## anatase (titanium dioxide), Cr_i
DD-RSH-CAM results
remark: this charge state isn't settled
distance between Cr and its nearest neighbor O in the +5 charge state: 1.61 Å
distance between Cr and its nearest neighbor O in the +4 charge state: 1.73 Å
distance between Cr and its nearest neighbor O in the +3 charge state: 1.90 Å
distance between Cr and its nearest neighbor O in the +2 charge state: 1.95 Å